Computed values

BaZrSe₃ in P6₃, hexagonal; DFT-r2SCAN; shear modulus μ: 17 GPa; Young modulus: 40 GPa
Be₂BN in R3̄m, rhombohedral; DFT-r2SCAN; shear modulus μ: 133 GPa; Young modulus: 322 GPa
RhTa₉O₂₄ in P1, triclinic; r2SCAN+rVV10; shear modulus μ: 89 GPa; Young modulus: 229 GPa
LiGe2SbTe4 in R3m; r2SCAN+rVV10; shear modulus μ: 21 GPa; Young modulus: 53 GPa
zinc-blende BeSe; DFT-r2SCAN; shear modulus μ: 57 GPa; Young modulus: 138 GPa
GeSi3 in R-3m; DFT-r2SCAN; shear modulus μ: 66 GPa; Young modulus: 159 GPa
KNaMg₂H₂F₄ in Immm, orthorhombic; r2SCAN+rVV10; shear modulus μ: 42 GPa; Young modulus: 102 GPa
SrPt₂O₄ in P4₂/mmc, tetragonal; DFT-r2SCAN; shear modulus μ: 39 GPa; Young modulus: 97 GPa
YMg₃As₃ in R3̄, rhombohedral; DFT-r2SCAN; shear modulus μ: 39 GPa; Young modulus: 96 GPa
TlSb₂O₆ in P4₂/mnm, tetragonal; DFT-r2SCAN; shear modulus μ: 62 GPa; Young modulus: 167 GPa
Pb₄Lu₂O₇ in Iba2, orthorhombic; DFT-r2SCAN; shear modulus μ: 15 GPa; Young modulus: 38 GPa
SnReO₃ in R3̄, rhombohedral; r2SCAN+rVV10; shear modulus μ: 44 GPa; Young modulus: 103 GPa
Re₃Cu₃As₄ in R3̄, rhombohedral; DFT-r2SCAN; shear modulus μ: 45 GPa; Young modulus: 122 GPa
Ca₃Cr₂O₈ in C2/c, monoclinic; DFT-PBEsol; shear modulus μ: 37 GPa; Young modulus: 99 GPa
Sc₂B₂Se in P6̄m2, hexagonal; DFT-r2SCAN; shear modulus μ: 120 GPa; Young modulus: 280 GPa
NaSrHgBi in F4̄3m, cubic; r2SCAN+rVV10; shear modulus μ: 17 GPa; Young modulus: 44 GPa
TaNbGeSi₃ in P4mm, tetragonal; DFT-PBEsol; shear modulus μ: 138 GPa; Young modulus: 330 GPa
RuN₃Cl₂ in P1̄, triclinic; r2SCAN+rVV10; shear modulus μ: 13 GPa; Young modulus: 34 GPa
Zr₄O₅N₂ in I4cm, tetragonal; DFT-r2SCAN; shear modulus μ: 115 GPa; Young modulus: 296 GPa
BiAsO₄ in P2₁/c, monoclinic; r2SCAN+rVV10; shear modulus μ: 45 GPa; Young modulus: 118 GPa
Ta2NbN4 in I4/mmm; r2SCAN+rVV10; shear modulus μ: 199 GPa; Young modulus: 494 GPa
LuBiCl₆ in Amm2, orthorhombic; DFT-r2SCAN; shear modulus μ: 11 GPa; Young modulus: 28 GPa
Y2ZrN3 in P-3m1; DFT-r2SCAN; shear modulus μ: 147 GPa; Young modulus: 354 GPa
Co4Be17Al3 in P-43m; DFT-r2SCAN; shear modulus μ: 157 GPa; Young modulus: 355 GPa
AgPSe in Cmc2₁, orthorhombic; DFT-r2SCAN; shear modulus μ: 17 GPa; Young modulus: 47 GPa
Pt₇I₂Br₁₂ in Cmce, orthorhombic; DFT-r2SCAN; shear modulus μ: 2 GPa; Young modulus: 7 GPa
NaAg₅Si₃O₉ in P2₁2₁2₁, orthorhombic; DFT-r2SCAN; shear modulus μ: 13 GPa; Young modulus: 37 GPa
In₇SnO₁₂ in R3̄, rhombohedral; DFT-r2SCAN; shear modulus μ: 55 GPa; Young modulus: 148 GPa
Cu₃Ge in I4/mmm, tetragonal; DFT-r2SCAN; shear modulus μ: 49 GPa; Young modulus: 133 GPa
RaSc₂O₄ in Pnma, orthorhombic; DFT-r2SCAN; shear modulus μ: 71 GPa; Young modulus: 181 GPa
TiTa₆MnFe₈Sb₈ in F4̄3m, cubic; DFT-r2SCAN; shear modulus μ: 81 GPa; Young modulus: 209 GPa
AcNiGe2Si in I4mm; DFT-r2SCAN; shear modulus μ: 58 GPa; Young modulus: 146 GPa